compound & space group & system & method & remark & result \\
\hline
HfPtSe3Te & C2/m & - & HSE06+D3(BJ) & - & density of states within about 0.4 eV of the Fermi level 0.089 states/eV per atom \\
ZnCd$_{5}$Te$_{6}$ & P31m, trigonal & (10-10) facet, 6.8-Å-thick slab & r2SCAN & - & ionization energy 5.66 eV \\
ordered Mg$_{0.5}$Zn$_{0.5}$Pd & P4/mmm, tetragonal & (110) facet, 8.3-Å-thick slab & LDA & doubtful & density of states within about 0.2 eV of the Fermi level 0.344 states/eV per atom \\
Pt$_{2}$ZrS$_{2}$Se$_{4}$ & Cm, monoclinic & - & TASK & - & hole mass (harmonic mean over directions) 1.251 m_e \\
eulytine (bismuth orthosilicate) & - & substitutional Hf impurity at the Bi site, 1 out of 8 & r²SCAN+rVV10 & - & net spin moment of the cell 1 μB; largest spin moment on one atom 0.060 μB \\
hexagonal delafossite CuYO$_{2}$ & - & (11-20) facet, 8.8-Å-thick slab & SevenNet-0 (machine-learned potential) & - & surface energy 0.91 J/m² \\
Hg$_{4}$Si$_{3}$GeS$_{4}$ & Cm, monoclinic & - & PBEsol & doubtful & lattice constant c 7.322 Å \\
Zn$_{4}$Au$_{2}$Sc$_{3}$ & C2/m, monoclinic & - & r2SCAN & - & computed band gap 0.00 eV \\
NiPdCo$_{2}$ & P-6m2, hexagonal & - & PET-OMat-S (machine-learned potential) & - & volume 12.1 Å³ per atom \\
Tl8Ga & C2/m & - & SOGGA & - & computed band gap 0.00 eV \\
SnCa$_{6}$SiNF & F-43m, cubic & - & BEEF-vdW & - & onset of strong absorption (10 per μm) 1.005 eV; reflectance at 589 nm 40.38 %; refractive index at 589 nm 3.558; extinction coefficient at 589 nm 1.759; refractive index at 193 nm 0.917; extinction coefficient at 193 nm 1.329 \\
Pd$_{2}$SrSb & Pnma, orthorhombic & (001) facet, 9.5-Å-thick slab & r2SCAN & - & surface energy 0.98 J/m² \\
Ti6C5F & C2/m & O substituting for C (site 2 of 3), 1 in 20 & HSE06 & - & density of states within about 0.4 eV of the Fermi level 0.256 states/eV per atom \\
Sc4Te4Se & C2/m & P substituting for Te (5-fold site), 1 in 12 & r2SCAN & - & density of states within about 0.4 eV of the Fermi level 0.436 states/eV per atom \\
ordered InSe$_{0.5}$S$_{0.5}$ & P6$_{3}$mc, hexagonal & neutral Se vacancy defect (site 1 of 2), 48-atom supercell & HSE06+D3(BJ) & - & computed widest gap near the Fermi level 1.198 eV; computed gap between filled and empty levels 1.198 eV \\
AlV$_{4}$C$_{2}$ & Cmcm, orthorhombic & substitutional B impurity at the C site, 1 out of 12 & MACE-MPA-0 (machine-learned potential) & - & substitution energy 0.65 eV \\
Ga$_{4}$Zn$_{2}$Ta & I4/mmm, tetragonal & substitutional Sn impurity at the Ga site, 1 out of 16 & PBEsol & - & density of states within about 0.4 eV of the Fermi level 0.380 states/eV per atom \\
NbTa$_{3}$Sr$_{4}$O$_{14}$ & Amm2, orthorhombic & - & r2SCAN & - & volume 14.1 Å³ per atom \\
TiAg2 & P6/mmm & - & r2SCAN & - & lattice constant a 4.660 Å; lattice constant c 2.702 Å \\
GaZn$_{2}$Ag & P4/mmm, tetragonal & substitutional Cu impurity at the Zn site, 1 out of 16 & HSE06 & doubtful & substitution energy -0.21 eV \\
Gd$_{2}$Ge$_{2}$O$_{7}$ (gadolinium digermanate) & C2/m, monoclinic & substitutional S impurity at the O site (site 3 of 3), 1 out of 21 & DD-RSH-CAM & - & computed widest gap near the Fermi level 6.067 eV; computed gap between filled and empty levels 6.067 eV; net spin moment of the cell 42 μB; largest spin moment on one atom 6.982 μB \\
CuAu$_{2}$Ta & P4mm, tetragonal & (110) facet, 6.1-Å-thick slab & r2SCAN & - & density of states within about 0.2 eV of the Fermi level 0.637 states/eV per atom \\
PbSrSe$_{2}$ & P4/mmm, tetragonal & (110) facet, 12.3-Å-thick slab & vdW-DF3-opt2 & - & ionization energy 4.51 eV \\
MoWTaP$_{3}$ & P-6m2, hexagonal & substitutional Nb impurity at the Ta site (site 1 of 2), 1 out of 6 & r²SCAN+SOC & - & density of states within about 0.4 eV of the Fermi level 0.415 states/eV per atom \\